Simulation summary

At the RPBE + defect scattering theory level, PtAl in #198 (remark: not checked against measurements; this defect holds the excess only below a site fraction of about 6e-06 at 400 °C; only the initial slope, as a whole at.% may add far less; spin-orbit coupling would change it) shows a residual resistivity per at.% of excess Al (dilute limit, with Pt vacancy as the compensating defect) of 88.2 μΩ cm.
According to PBEsol + defect scattering theory, Pt2Al3 in #164 (remark: not checked against measurements; this defect holds the excess only above a site fraction of about 1e-07 at 400 °C) has a residual resistivity per at.% of excess Al (dilute limit, with Al on Pt's site as the compensating defect) of 8.87 μΩ cm.
At the RPBE + defect scattering theory level, Al2Y in #227 (remark: not checked against measurements; this defect holds the excess only above a site fraction of about 6e-12 at 400 °C) shows a residual resistivity per at.% of excess Al (dilute limit, with Al on Y's site as the compensating defect) of 29.8 μΩ cm.
According to RPBE + defect scattering theory, Al3Lu in #221 (remark: not checked against measurements; this defect holds the excess only above a site fraction of about 6e-03 at 400 °C) has a residual resistivity per at.% of excess Al (dilute limit, with Al on Lu's site as the compensating defect) of 11.0 μΩ cm.
According to RPBE + defect scattering theory, Al8Mo3 in #12 (β = 101°) (remark: not checked against measurements; this defect holds the excess only above a site fraction of about 1e-08 at 400 °C; only the initial slope, as a whole at.% may add far less; may not be converged with the cell's size) has a residual resistivity per at.% of excess Al (dilute limit, with Al on Mo's site as the compensating defect, at the 4i Mo site) of 4230 μΩ cm.
At the PBEsol + defect scattering theory level, Al3Zr in #221 (remark: not checked against measurements) shows a residual resistivity per at.% of excess Al (dilute limit, with Zr vacancy as the compensating defect) of 13.2 μΩ cm.
At the r2SCAN + defect scattering theory level, Al3V in #139 (tetragonal D0_22-ordered, space group I4/mmm (No. 139)) (remark: not checked against measurements; only the initial slope, as a whole at.% may add far less) shows a residual resistivity per at.% of excess Al (dilute limit, with V vacancy as the compensating defect) of 175 μΩ cm.
At the r2SCAN + defect scattering theory level, Al3Hf in #139 (tetragonal D0_22-ordered, space group I4/mmm (No. 139)) (remark: not checked against measurements; this defect holds the excess only below a site fraction of about 9e-05 at 400 °C; a host atom left its site as it relaxed; another form has nearly the same energy) shows a residual resistivity per at.% of excess Al (dilute limit, with interstitial Al as the compensating defect) of 22.6 μΩ cm.
At the PBEsol + defect scattering theory level, Al3Nb in #139 (tetragonal D0_22-ordered, space group I4/mmm (No. 139)) (remark: not checked against measurements; only the initial slope, as a whole at.% may add far less) shows a residual resistivity per at.% of excess Al (dilute limit, with Nb vacancy as the compensating defect) of 126 μΩ cm.
At the r2SCAN + defect scattering theory level, AuAl in #11 (β = 92°) (remark: not checked against measurements; this defect holds the excess only above a site fraction of about 3e-05 at 400 °C) shows a residual resistivity per at.% of excess Al (dilute limit, with Al on Au's site as the compensating defect, at the 2e Au site whose nearest neighbor is Al at 2.61 Å) of 7.73 μΩ cm.
According to PBEsol + defect scattering theory, PtAl2 in #225 (remark: not checked against measurements) has a residual resistivity per at.% of excess Al (dilute limit, with interstitial Al as the compensating defect) of 8.46 μΩ cm.
At the RPBE + defect scattering theory level, Al2Sc in #227 (remark: not checked against measurements) shows a residual resistivity per at.% of excess Al (dilute limit, with Al on Sc's site as the compensating defect) of 18.2 μΩ cm and a residual resistivity per at.% of excess Sc (dilute limit, with Sc on Al's site as the compensating defect) of 34.5 μΩ cm.
According to RPBE + defect scattering theory, ScAl in #221 (remark: not checked against measurements) has a residual resistivity per at.% of excess Al (dilute limit, with Sc vacancy as the compensating defect) of 24.2 μΩ cm.
At the PBEsol + defect scattering theory level, AuAl2 in #225 (remark: not checked against measurements; spin-orbit coupling would change it) shows a residual resistivity per at.% of excess Al (dilute limit, with Al on Au's site as the compensating defect) of 2.25 μΩ cm.
At the RPBE + defect scattering theory level, Al4Ca in I4/mmm (remark: not checked against measurements) shows a residual resistivity per at.% of excess Al (dilute limit, with Ca vacancy as the compensating defect) of 6.31 μΩ cm.